Calculated properties

Crystal & Space group & System & Functional & Remark & Result \\
\hline
anatase TiO2 & I41/amd & Co on Ti's site, in its lowest form at each charge & DD-r2SCAN & not checked against measurements & ΔV_rel (q = -1, E_F = E_V) 0.4 Å³; trace of the relaxation volume tensor for q = -1, E_F at the CBM 0.6 Å³ \\
wurtzite AlN doped with Sc (33.3% of all cation sites), with the dopants restricted to alternating c-planes & - & Al32Sc16N48 periodic cell, no epitaxial constraint, relaxed lattice & HSE06 & - & c-axis longitudinal acoustic velocity with piezoelectric stiffening 9.06 km/s \\
the gas-phase ligand exchange MoI4 + BH3 → MoHI3 + BH2I & - & - & collision-limit rate theory on ωB97M-V//ωB97X-D3(BJ) & not checked against measurements; no saddle was found, and the real rate may be far lower & log10 of an upper limit on the rate constant (cm³ molecule⁻¹ s⁻¹) at 100 °C in the high-pressure limit -14.0; log10 of an upper limit on the rate constant (cm³ molecule⁻¹ s⁻¹) at 200 °C in the high-pressure limit -12.5; log10 of an upper limit on the rate constant (cm³ molecule⁻¹ s⁻¹) at 300 °C in the high-pressure limit -11.5; log10 of an upper limit on the rate constant (cm³ molecule⁻¹ s⁻¹) at 400 °C in the high-pressure limit -10.8 \\
AlMe2Cl adsorbed on InP(100)-(2×2), ending in P dimers with one H each & - & coverage 0.72 per nm², reacted: split into AlCH3Cl (on P) and CH3 (on P), 1 Al-C bond opened & RPBE-D3//r2SCAN+rVV10 & not checked against measurements; counts from the monomer, though the vapour can be largely dimers; other products may be lower & energy of reactive adsorption from the gas phase, negative for exothermic adsorption -1.93 eV \\
R3m InGaZnO4 with Hf substituted for 4% of the Ga atoms (4.9×10²⁰ cm⁻³) & - & crystal with separate Ga and Zn layers, neutral dopants in a periodic supercell, undoped r2SCAN lattice parameters, without SOC & LAK on r2SCAN geometries & not checked against measurements & impurity scattering potential for electrons (rms matrix element times cell volume) at q = 0.50 Å⁻¹ and 0.80 eV from the conduction band edge 4 eV Å³ \\
Sn⁻ + S channel of DEA to gaseous SnS & - & - & CCSD(T)//ωB97X-D3(BJ) & not checked against measurements & thermochemical onset at 0 K 3.58 eV \\
hydroxylated (-111) surface of monoclinic ZrO2, with 4.5 bridging OH groups per nm² & - & reaction O-H* + Hf(MeCp)2Me2 → O-Hf(MeCp)2Me* + CH4 (Hf(MeCp)2Me2 = dimethylbis(methylcyclopentadienyl)hafnium), cell footprint 1.33 nm², gas pressure set to 10 Pa & transition-state theory on optB88-vdW//r2SCAN+rVV10 & r2SCAN+rVV10 missed its lab check on sticking probabilities; a lower path may exist & base-10 logarithm of the per-site net rate in s⁻¹ at 150 °C, assuming no competing reactions 4.1; base-10 logarithm of the per-site net rate in s⁻¹ at 250 °C, assuming no competing reactions 3.8; base-10 logarithm of the per-site net rate in s⁻¹ at 350 °C, assuming no competing reactions 3.1; base-10 logarithm of the per-site net rate in s⁻¹ at 450 °C, assuming no competing reactions 2.4 \\
three-pulse thermal ALD process for CoAl with CoCl2 first, Al(CH3)3 second and H2 third on Al- and Co-co-terminated CoAl(110) & - & doses: 10 Pa for 2 s then 100 Pa for 10 s then 100 Pa for 10 s, with 5 s purges & a mean-field microkinetic model on optB88-vdW//rev-vdW-DF2 (worse than guessing on published processes) & this model missed its lab check; growth from the precursor alone may be false; self-limited growth, off the film's composition & net Al deposition per ALD cycle at 100 °C 0.019 atoms/nm²; net Co deposition per ALD cycle at 100 °C 5.8 atoms/nm²; net Al deposition per ALD cycle at 300 °C 2.9 atoms/nm²; net Co deposition per ALD cycle at 300 °C 9.7 atoms/nm²; net Al deposition per ALD cycle at 400 °C 3.4 atoms/nm²; net Co deposition per ALD cycle at 400 °C 11 atoms/nm² \\
diamond cubic Si & Fd-3m & interstitial Nb, charge 0, spin 1/2, about C3v symmetry, nucleus: Si with 4 Si at 2.35 to 2.36 Å, 6.09 Å from the atom with the most spin, mean of 6 alike & DD-PBE0 on HSE06 geometries & sensitive to the k-mesh; the isotropic part lacks core polarization & Fermi-contact hyperfine coupling a for silicon-29 -6.66 MHz; ²⁹Si dipolar hyperfine coupling T (A∥ = a_iso + 2T) -0.52 MHz \\
substitutional fluorine impurity (F_O) in amorphous InGaZnO4 prepared by melt quenching at 270 K/ps & - & O position, pre-defect bond distances (Å): 1.87 (Ga), 2.03 (Zn), 2.05 (Zn), 2.26 (In) & HSE06 (relaxed in HSE06) & a learned potential made the glass; not checked against measurements; one site in one model; includes a lasting rearrangement of the glass & charge-state transition level (1-/1+) under the CBM -0.46 eV \\
ceria (CeO2) & - & interstitial Zn (Zn_i) & HSE06 & a lower state may be missing; this method missed its lab check on levels & emission bandwidth at 300 K for hole capture by a center of charge +1 0.59 eV \\
H/Si(110) surface, H-covered everywhere but the reaction site & - & reaction Ge2H6(g) → GeH3* + GeH3* (dissociative adsorption; GeH3 goes to the Si atom and GeH3 to the Ge atom) at two bonded surface atoms (bare Si and bare Ge), lateral cell area of 1.25 nm² & RPBE//r2SCAN+rVV10 & not checked against measurements & adsorption energy before reaction, E(adsorbed) − E(separated) 0.18 eV; E_rxn at the most stable site found (product vs. separated reactants) -1.11 eV \\
bare bixbyite In2O3(111) & - & ligand transfer O* + BF3 → O-BF2* + F*, which hands F to a top In atom (originally bonded to 5 O), 1.78 nm² cell & transition-state theory on ωB97M-V//r2SCAN+rVV10 & not checked against measurements; the ligand ends on another atom & log10 of the unimolecular rate constant in s⁻¹ at 150 °C, adsorbed state to transition state 7.8; log10 of the unimolecular rate constant in s⁻¹ at 250 °C, adsorbed state to transition state 9.0; log10 of the unimolecular rate constant in s⁻¹ at 350 °C, adsorbed state to transition state 9.7 \\
an isolated pair of neutral Ar and Te atoms & - & lowest electronic state found, positive if the Te end is positive & scalar-relativistic r2SCAN & - & dipole moment at a separation of 2 Å -3.34 D; dipole moment at a separation of 2.2 Å -2.90 D; dipole moment at a separation of 2.4 Å -2.45 D; dipole moment at a separation of 2.6 Å -1.55 D; dipole moment at a separation of 2.8 Å -1.11 D; dipole moment at a separation of 3 Å -0.77 D \\
wurtzite GaN & P63mc & N on Ga's site, charge -1, spin 1/2, about Cs symmetry, nucleus: Ga with 4 N at 1.93 to 2.14 Å, 3.08 Å from the atom with the most spin, mean of 2 alike & DD-PBE0 on HSE06 geometries & - & ⁶⁹Ga nuclear quadrupole coupling eQV_zz/h 24.1 MHz; spin-up minus spin-down electron count in the atom's Voronoi cell 0.006 electrons \\
bare TiN(100) slab & - & reaction Ru(dmbd)(CO)3 → Ru(CO)3* + dmbd* (Ru(dmbd)(CO)3 = tricarbonyl(2,3-dimethylbutadiene)ruthenium) at a full inhibitor layer of butylphosphonic acid (bound by BuPO3H2 → PC4H10O3* + ½ H2; 5.6 per nm²), less one molecule per cell,, cell footprint 1.78 nm², gas pressure set to 10 Pa & transition-state theory on r2SCAN+rVV10 & not checked against measurements; a surface atom is drawn up, over an unknown barrier; from a constrained structure, not a true saddle; its electronic state is in doubt; the final products' energy is unknown; the top may be a constrained point on the way into the layer; with estimated vibrations & base-10 logarithm of the per-site net rate in s⁻¹ at 150 °C, assuming no competing reactions -92.7; base-10 logarithm of the per-site net rate in s⁻¹ at 250 °C, assuming no competing reactions -75.5; base-10 logarithm of the per-site net rate in s⁻¹ at 350 °C, assuming no competing reactions -63.8 \\
TaNi2 & I4/mmm & r2SCAN structure & r2SCAN + Boltzmann transport with a constant mean free path & this method missed its lab check; the lattice has imaginary phonons at 295 K in one or more functionals & n_H(295 K) from the magnitude of the mean Hall coefficient 6.54 ×10²² cm⁻³; μ_H(295 K) per nm of mean free path 0.710 cm² V⁻¹ s⁻¹ \\
gas-phase dissociative electron attachment e⁻ + GeMeCl → GeCl + CH3⁻ & - & - & r2SCAN-D4//ωB97X-D3(BJ) & not checked against measurements & thermochemical onset at 0 K 2.65 eV \\
H3PO4-promoted Si–N hydrolysis of the silicon nitride model cluster Si(NH2)3-NH2 in water & - & microsolvated by 3 extra waters, 1 mol/L etchant, associative route & ωB97M-V/SMD//B3LYP-D4 & this method missed its lab check & ΔG(TS4) vs. separated reactants (Si–N cleavage, 25 °C) -38.8 kJ/mol; Gibbs free energy of the product complex relative to the separated reactants at 25 °C -129.2 kJ/mol \\
a-InGaZnO (In:Ga:Zn = 1:3:2) & - & Zn atom (bonded to 5 O; to 4 O without the defect; 2.46 Å from the defect) at interstitial H (charge +1; as a hydroxyl; nearest metals Zn at 2.4 Å, In at 2.4 Å, Zn at 2.5 Å, Zn at 2.7 Å and Zn at 2.7 Å) & r2SCAN & such values missed their lab check; a learned potential made the glass & ⁶⁷Zn quadrupole coupling C_Q (eQV_zz/h) 27.6 MHz; asymmetry parameter of the nuclear quadrupole interaction 0.46 \\
gaseous WO(NH2)⁻ & - & triplet, anion of: amidooxotungsten & ωB97X-D3(BJ) & a ground state's spin is unsure & charge on the W atom from Hirshfeld population analysis (HPA) -0.23 e; charge on the O atom from Hirshfeld population analysis (HPA) -0.49 e; Hirshfeld fragment charge of the amide (NH2) ligand -0.28 e; Hirshfeld spin density on W 2.02; Hirshfeld spin density on O -0.03; Hirshfeld spin density on the amido ligand 0.01 \\
AlH3 adsorbate on the Al/Sc-terminated Al3Sc(111) facet & - & - & optB88-vdW//rev-vdW-DF2 & the same calculation in rev-vdW-DF2 missed its lab check; some starts fell apart, so it may be short-lived & surface binding energy of the adsorbate, E_b (negative if bound) -1.85 eV; ΔE_form with Al(s) and H2(g) as reference states -0.65 eV \\
ruthenium (Ru) & P63/mmc & strained along the (0001) plane normal, no lateral cell relaxation & RPBE & not checked against measurements; in r2SCAN an instability sets in before the peak & uniaxial-strain ideal strength σ_ideal at the first Cauchy stress maximum 50.1 GPa; engineering tensile strain at peak stress 18 % \\
hydroxylated α-Al2O3(0001) (15.3 nm⁻² bridging OH) with 5.1 nm⁻² of the OH exchanged for Cl & - & A = 1.37 nm² per surface cell & r2SCAN+rVV10 & a rebuilt layer, which a real surface needn't reach; from a provisional projection & mean ICOHP per Cl–Al bond, added Cl with 1 Al neighbours -6.81 eV; average Cl–Al ICOBI of added Cl atoms coordinated to 1 Al 0.80 \\
trivalent silicon defect bonded to two Si atoms and one O atom near the interface of La-doped HfO2/SiO2 on Si(001) & - & 0.5 Å into the Si from interface 1, the upper (001) face of Si against SiO2, total charge 0, reaction: Si• + H2 → Si-H + H & HISS + transition-state theory with a kT/h prefactor & one path at one site in one model; the released atom ends up bonded, not free; may include a change elsewhere in the stack; the same calculation in HSE06 missed its lab check & log10 k_f (k_f in s⁻¹, ZPE-corrected) at 125 °C 2.8; log10 k_f (k_f in s⁻¹, ZPE-corrected) at 400 °C 7.2 \\
Sc_Ga–O_N pair at the 180° (10-10) domain wall in wurtzite GaN & - & m-plane IDB*, defect in the +1 charge state at (0.333, 0.667, 0) + (-0.333, 0.333, 0), nonpolar parent setting, areal density 1/(99 Å²) & r2SCAN+rVV10 & - & distance from O to its nearest bonded neighbor in the preferred domain 2.00 angstrom; net Bader charge of O in the lower-energy domain -1.37 e \\
gaseous IrI & - & name: iridium monoiodide & PBE0-D3(BJ)//ωB97X-D3(BJ) & not checked against measurements; includes a large, rough spin-orbit shift; the ion may have a lower form & adiabatic ionization energy 8.51 eV \\
zinc-blende gallium phosphide & F-43m & O substitutional on P (O_P), spin-1/2 defect with charge 0 in a roughly C_3v configuration & HSE06 & - & total spin population on the Ga atoms 0.61 electrons; total spin population on the O atoms 0.10 electrons; total spin population on the P atoms 0.29 electrons \\
clean (110) surface of NiAl & - & O atom (in Cl3MoO; bonded to Mo, and to Al of the surface) of reacted MoOCl4 (split into Cl3MoO (on Al and Ni) and Cl (on Al and Ni)), adsorption density 1.08 nm⁻² & r2SCAN ΔSCF on r2SCAN+rVV10 geometries & not checked against measurements; other products may be lower & O 1s core-level shift (CLS) from O bound to Mo in gas-phase MoOCl4 after conversion to the vacuum scale by adding the adsorbate-free surface's work function -4.14 eV; initial-state contribution to the O 1s core-level shift relative to O bonded to Mo in gas-phase MoOCl4, with the work function of the adsorbate-free surface added -1.51 eV; final-state component ΔE_final of the O 1s shift from O bonded to Mo in MoOCl4 gas, after addition of the work function of the surface without adsorbate -2.63 eV \\
gaseous Os(OH)2 & - & name: dihydroxoosmium & B2GP-PLYP-D3(BJ)//ωB97X-D3(BJ) & a ground state's spin is unsure & E_el(quintet) − E_el(triplet) 0.11 eV \\
aqueous-phase deprotonation reaction [Fe(C4H5O6)(H2O)4]²⁺ → [Fe(C4H4O6)(H2O)4]⁺ + H⁺ & - & ligand, in any protonation state: L-tartrate & r2SCAN-D4/SMD//B3LYP-D4 with 12 explicit outer waters & the same calculation in ωB97M-V/SMD missed its lab check; the method's mean absolute error on like measurements is 2.6 log units & acid dissociation constant (pKa) at 25 °C -0.5 \\
initially clean RuAl(110) after adsorption of 8.0 F atoms per nm² & - & A = 1.00 nm² per surface cell & RPBE//r2SCAN+rVV10 & a rebuilt layer, which a real surface needn't reach; r2SCAN+rVV10 missed its lab check on level shifts; r2SCAN+rVV10's magnetism here may be an artefact & work function Φ 4.26 eV; work function shift with respect to the unmodified surface -0.33 eV \\